Calculated properties

atomic H on a single ZrS2 sheet (1T polytype, isolated adatom) was studied in HSE06+D3(BJ)//r2SCAN+rVV10 (remark: not checked against measurements; the program warned about an electronic state; may depend on the cell and k-mesh), where its adatom binding energy relative to the free atom (negative = bound) equals -1.386 eV.